{"formula": "clean W(110)", "case": "reaction Zr(NMe2)4 → C8H23N4Zr* + H* (by C-H scission; Zr(NMe2)4 = tetrakis(dimethylamido)zirconium) at a full inhibitor layer of acetylacetone (enol) (bound by Hacac → C5H7O2* + ½ H2; 2.7 per nm²), A = 1.48 nm² per cell", "xc": "r²SCAN+rVV10", "remark": "not checked against measurements; a product has no bond to the surface, and might desorb", "reaction energy (from the separated reactants to the adsorbed products) [eV]": 0.32}
{"formula": "bare Ru(0001)", "case": "reaction MoO2Cl2 → MoO2Cl* + Cl* at a full inhibitor layer of pyridine (bound by pyridine → pyridine*; 2.5 per nm²), 1.57 nm² cell", "xc": "rev-vdW-DF2//r²SCAN+rVV10", "remark": "not checked against measurements; the inhibitors move aside, over an unknown barrier", "reaction energy (from the separated reactants to the adsorbed products) [eV]": -2.60}
{"formula": "reaction Al(iPr-amd)Cl2* → AlCl2* + iPr-amd* on Al-terminated θ-CuAl2(001)", "case": "iPr-amd: N,N'-diisopropylacetamidinate", "xc": "optB88-vdW//rev-vdW-DF2", "remark": "this method puts whole depositions too far uphill", "reaction energy (each species adsorbed separately) [eV]": -0.21}
{"formula": "CCO* → C2* + O* on Mo(321)", "xc": "optB88-vdW//rev-vdW-DF2", "remark": "not checked against measurements", "reaction energy (each species adsorbed separately) [eV]": -1.64}
{"formula": "amorphous SiO2 with 4.1 OH per 100 Å² of surface", "case": "reaction O-H* + HfCp(NMe2)3 → O-Hf(C5H5)(NMe2)2* + HNMe2 (HfCp(NMe2)3 = (cyclopentadienyl)tris(dimethylamido)hafnium) at a full inhibitor layer of butyl(dimethylamino)dimethylsilane (bound by SiMe2(nBu)(NMe2) + H* → SiC6H15* + C2H7N; 2.1 per nm²), less one molecule per cell,, A = 1.45 nm² per cell", "xc": "optB88-vdW//r²SCAN+rVV10", "remark": "not checked against measurements; one patch of a glass that a learned potential made; the slab has a lower form", "reaction energy (from the separated reactants to the adsorbed products) [eV]": -2.26, "reaction energy (from the separated reactants to the separated products) [eV]": -1.70}
{"formula": "reaction MoBr* → Mo* + Br* on Mo/N-terminated β-Mo2N(001)", "xc": "rev-vdW-DF2", "remark": "this method puts whole depositions too far uphill", "reaction energy (each species adsorbed separately) [eV]": 0.19}
{"formula": "decomposition of adsorbed cyclo[C(CH2CH3)(SiH3)CHCHCHCH] to surface-bound ethylcyclopentadienyl and SiH3 on the silicon-terminated (011) face of IrSi (lattice constants b < a < c)", "xc": "optB88-vdW//rev-vdW-DF2", "remark": "not checked against measurements", "reaction energy (each species adsorbed separately) [eV]": -0.97}
{"formula": "CH3Cl* → CH3* + Cl* on Ni/Si-terminated NiSi(111)", "xc": "RPBE//rev-vdW-DF2", "remark": "not checked against measurements", "reaction energy (each species adsorbed separately) [eV]": -2.44}
{"formula": "clean Si(001)-2×1, with its top layer of Sb", "case": "reaction Si (adatom) + Sb (top layer) → Si (top layer) + Sb (adatom) (an adatom's exchange into the top layer), 2.36 nm² cell", "xc": "RPBE//r²SCAN+rVV10", "remark": "not checked against measurements", "reaction energy [eV]": -0.40, "reaction energy (to the product, at the best site found) [eV]": -0.51}
{"formula": "Si(111) whose top-layer Si atoms each carry one H", "case": "etch step (*Si)SiHF2 → *SiH + SiF2(g) (SiF2 leaving), surface area of 1.15 nm² per cell", "xc": "HSE06-D3(BJ)//r²SCAN+rVV10", "remark": "r2SCAN+rVV10 missed its lab check on desorption", "reaction energy (to the separated products) [eV]": 1.88, "desorption energy of the gaseous product [eV]": 0.35}
{"formula": "NH3* + F* → NH2* + HF* on Al-terminated Al3Ta(110)", "xc": "r²SCAN+rVV10//rev-vdW-DF2", "remark": "not checked against measurements", "reaction energy (each species adsorbed separately) [eV]": 1.13}
{"formula": "CH3I* → CH3* + I* on Co/Si-terminated CoSi(100)", "xc": "rev-vdW-DF2", "remark": "not checked against measurements", "reaction energy (each species adsorbed separately) [eV]": -1.04}
{"formula": "(100) face of ZnCl2 in the δ phase", "case": "ligand transfer Cl* + H(Me2amd) → Me2amd* + HCl (Me2amd = N,N'-dimethylacetamidinate), which hands Me2amd to a top Zn atom (originally bonded to 4 Cl), surface area of 1.82 nm² per cell", "xc": "RPBE//r²SCAN+rVV10", "remark": "not checked against measurements; other bonds change too; the product has a lower form", "reaction energy (from the separated reactants to the separated products) [eV]": 1.51}
{"formula": "CNC(CH3)NC* → CNC(CH2)NC* + H* on Rh(111)", "xc": "RPBE//rev-vdW-DF2", "remark": "not checked against measurements", "reaction energy (each species adsorbed separately) [eV]": 0.88}
{"formula": "BHF* → BH* + F* on Ir(211)", "xc": "RPBE//rev-vdW-DF2", "remark": "not checked against measurements", "reaction energy (each species adsorbed separately) [eV]": -0.05}
{"formula": "reaction HMe-amd* → Me-amd* + H* on Cu(111)", "case": "HMe-amd: N,N'-dimethylacetamidine, Me-amd: N,N'-dimethylacetamidinate", "xc": "r²SCAN+rVV10//rev-vdW-DF2", "remark": "not checked against measurements", "reaction energy (each species adsorbed separately) [eV]": -0.19}
{"formula": "amorphous Al2O3 with 7.2 OH per 100 Å² of surface", "case": "reaction [C6H5S]* + MoCl5 → Cl* + [C6H5S]MoCl4 at a full inhibitor layer of benzenethiol (bound by PhSH + OH* → C6H5S* + H2O; 2.7 per nm²), less one molecule per cell,, A = 1.11 nm² per cell", "xc": "rev-vdW-DF2//r²SCAN+rVV10", "remark": "not checked against measurements; one patch of a glass that a learned potential made; the slab has a lower form", "reaction energy (from the separated reactants to the adsorbed products) [eV]": -1.45, "reaction energy (from the separated reactants to the separated products) [eV]": -0.71}
{"formula": "SiHF3(ads) → SiF3(ads) + H(ads) on tetragonal MoSi2(110) (Mo/Si termination)", "xc": "RPBE//rev-vdW-DF2", "remark": "not checked against measurements", "reaction energy (each species adsorbed separately) [eV]": -0.11}
{"formula": "bare TiN(100)", "case": "reaction Ru(tmm)(CO)3 → Ru(tmm)(CO)2* + CO* (Ru(tmm)(CO)3 = tricarbonyl(trimethylenemethane)ruthenium) at a full inhibitor layer of pyrrole (bound by pyrrole → C4H4N* + ½ H2; 3.9 per nm²), less one molecule per cell,, 1.78 nm² cell", "xc": "rev-vdW-DF2//r²SCAN+rVV10", "remark": "not checked against measurements; the inhibitors move aside, over an unknown barrier", "reaction energy (from the separated reactants to the adsorbed products) [eV]": 0.36}
{"formula": "the reaction star-C4* → CCC* + C* on Si-terminated C54-TiSi2(111)", "case": "star-C4: three bare carbon atoms around a fourth", "xc": "r²SCAN+rVV10//rev-vdW-DF2", "remark": "not checked against measurements; the surface itself rearranges", "reaction energy (each species adsorbed separately) [eV]": 0.10}
{"formula": "reaction Al(acac)* → Al* + acac* on Al/Co-terminated CoAl(110)", "case": "acac: acetylacetonate", "xc": "optB88-vdW//rev-vdW-DF2", "remark": "this method puts whole depositions too far uphill", "reaction energy (each species adsorbed separately) [eV]": 1.06}
{"formula": "amorphous WO3 with an OH density of 4.1 nm⁻², as a model of native W oxide", "case": "reaction O-H* + MoCl5 → O-MoCl4* + HCl at a full inhibitor layer of butylphosphonic acid (bound by BuPO3H2 + OH* → PC4H10O3* + H2O; 1.4 per nm²), A = 1.46 nm² per cell", "xc": "HSE06-D3(BJ)//r²SCAN+rVV10", "remark": "not checked against measurements; one patch of a glass that a learned potential made; the separated products may be too high", "reaction energy (from the separated reactants to the separated products) [eV]": 0.56}
{"formula": "amorphous HfO2 with 6.7 OH per 100 Å² of surface", "case": "reaction OH* + PhPO3H2 → C6H6O3P* + H2O (with further changes of bonds; PhPO3H2 = phenylphosphonic acid), A = 1.19 nm² per cell", "xc": "HSE06-D3(BJ)//r²SCAN+rVV10", "remark": "not checked against measurements; one patch of a glass that a learned potential made; other bonds change too", "reaction energy (from the separated reactants to the separated products) [eV]": -2.37}
{"formula": "H-covered Ge(110)", "case": "reaction SiH3(g) + H* → SiH4(g) (abstraction by a radical) at a surface Ge atom, A = 1.36 nm² per surface cell", "xc": "HSE06-D3(BJ)//r²SCAN+rVV10", "remark": "not checked against measurements", "reaction energy (from the separated reactants to the separated products) [eV]": -0.84, "reaction energy (from the separated reactants to the adsorbed products, before desorption) [eV]": -1.07, "desorption energy of the gaseous product [eV]": 0.22}
{"formula": "the reaction AlF2* → AlF* + F* on Al-terminated γ-TiAl(110)", "xc": "optB88-vdW//rev-vdW-DF2", "remark": "this method puts whole depositions too far uphill", "reaction energy (each species adsorbed separately) [eV]": 0.43}
{"formula": "the reaction B2* → 2 B* on Ru/Si-terminated CsCl-type RuSi(110)", "xc": "rev-vdW-DF2", "remark": "not checked against measurements", "reaction energy (each species adsorbed separately) [eV]": 0.39}
{"formula": "NHCHCHNH* → NHCHCHN* + H* on Al/Ni-terminated NiAl(110)", "xc": "optB88-vdW//rev-vdW-DF2", "remark": "not checked against measurements", "reaction energy (each species adsorbed separately) [eV]": -0.35}
{"formula": "dissociation of cyclo[C(CH3)(SiH2)CHCHCHCH]* into cyclo[C(CH3)(SiH)CHCHCHCH]* and H* on the Si-terminated PtSi(011) surface (axes b < a < c)", "xc": "r²SCAN+rVV10//rev-vdW-DF2", "remark": "not checked against measurements", "reaction energy (each species adsorbed separately) [eV]": -0.28}
{"formula": "SiBr4* → SiBr3* + Br* on the Si-terminated tetragonal WSi2(112) surface", "xc": "optB88-vdW//rev-vdW-DF2", "remark": "not checked against measurements", "reaction energy (each species adsorbed separately) [eV]": -1.69}
{"formula": "bare β-Si3N4(0001)", "case": "reaction GaMe3 → GaMe2* + Me* (dissociative adsorption), 1.50 nm² cell", "xc": "HSE06-D3(BJ)//r²SCAN+rVV10", "remark": "not checked against measurements", "reaction energy (from the separated reactants to the product) [eV]": -4.22}
{"formula": "bare Co(0001)", "case": "reaction AlMe3 → AlMe2* + Me* (AlMe3 = trimethylaluminium), 0.84 nm² cell", "xc": "optB88-vdW//r²SCAN+rVV10", "remark": "not checked against measurements", "reaction energy (from the separated reactants to the adsorbed products) [eV]": -1.55}
{"formula": "the reaction SiHF* → SiF* + H* on Si-terminated NiSi2(111)", "xc": "RPBE//rev-vdW-DF2", "remark": "not checked against measurements", "reaction energy (each species adsorbed separately) [eV]": 0.10}